Simulation summary

According to MACE-MPA-0 (machine-learned potential), SrZrPd$_4$Si$_4$ (space group P4mm, tetragonal) (remark: without LO-TO splitting) has a top zone-centre optical mode of 357 cm-1.
According to optB88-vdW, PbSiGe$_2$ (space group R3m, rhombohedral) has a DOS near E$_F$ (about ±0.2 eV) of 0.145 states/eV per atom.